{"formula": "ordered CsCaCl₁.₅Br₁.₅", "sg": "Pmm2", "xc": "r²SCAN", "density [g/cm³]": 3.336, "mean distance to the nearest neighbour [Å]": 2.971, "lattice constant a [Å]": 5.571, "lattice constant b [Å]": 7.859, "lattice constant c [Å]": 7.867, "mean distance from the Ca site to its 6 nearest neighbours [Å]": 2.783}
{"formula": "Cs4GaPCl12", "sg": "R-3m", "xc": "GGA-PBEsol", "formation energy [eV/atom]": -1.44}
{"formula": "TiGeO₄", "sg": "Cmmm", "case": "+1% (010) biaxial strain, out-of-plane dimension fixed", "xc": "GGA-PBEsol", "energy relative to the unstrained cell [meV/atom]": 3.689, "mean in-plane stress, positive in tension [GPa]": 6.350}
{"formula": "TiNbCuRuAl₄", "sg": "P4̄m2", "case": "uniaxial strain ∥ [100]: -1.5%", "xc": "GGA-PBE", "lattice constant c [Å]": 16.23, "density [g/cm³]": 5.651, "mean distance to the nearest neighbour [Å]": 2.719, "shortest distance from Nb to its first shell of neighbours [Å]": 2.737, "longest distance from Nb to its first shell of neighbours [Å]": 2.882, "mean transverse strain [%]": 0.603}
{"formula": "Na₆CS", "sg": "P6̄m2", "xc": "DFT-LDA", "formation energy [eV/atom]": 0.17}
{"formula": "Cd₃Hg₃SeTe₅", "sg": "Cm", "xc": "GGA-PBEsol", "density [g/cm³]": 6.850, "mean distance to the nearest neighbour [Å]": 2.760, "lattice constant a [Å]": 23.64, "lattice constant b [Å]": 4.565, "lattice constant c [Å]": 7.888, "β of the conventional cell [°]": 109.4}
{"formula": "Au₂CdMnCl₆", "sg": "R3", "xc": "GGA-PBEsol", "formation energy [eV/atom]": -0.63}
{"formula": "ordered Hf₀.₂₅Ti₀.₇₅O₂", "sg": "P2/m", "xc": "MACE-MPA-0 (machine-learned potential)", "formation energy [eV/atom]": -3.29}
{"formula": "BiTaSe₄", "sg": "Cm", "xc": "GGA-PBE", "mean distance from the Ta site to its 6 nearest neighbours [Å]": 2.624}
{"formula": "ordered Ge₀.₈₁₂₅Sn₀.₁₈₇₅", "sg": "Cm", "xc": "GGA-PBE", "calculated band gap [eV]": 0.00}
{"formula": "WTiO₄", "sg": "Cmmm", "case": "-1.5% equibiaxial strain in (100)", "xc": "GGA-PBE", "lattice constant a [Å]": 6.722, "lattice constant b [Å]": 6.822, "lattice constant c [Å]": 2.832, "density [g/cm³]": 7.562, "mean distance to the nearest neighbour [Å]": 1.974, "shortest distance from O to its first shell of neighbours [Å]": 1.972}
{"formula": "ordered Ga₀.₅Al₀.₅P", "sg": "F4̄3m", "xc": "GGA-PBE", "volume [Å³/atom]": 20.9}